| formula | space group | system | method | remark | result |
|---|---|---|---|---|---|
| ordered PbSe0.4Te0.6(100) surface | I4/mmm, no. 139 | 8.9 Å film | LDA | - | VBM depth below vacuum 4.88 eV |
| Hf4PtSe6Te4 | P3m1, no. 156 | neutral V_Hf (site 4 of 4), 45-atom cell, from the pure elements | rVV10 | doubtful | defect formation energy 4.02 eV |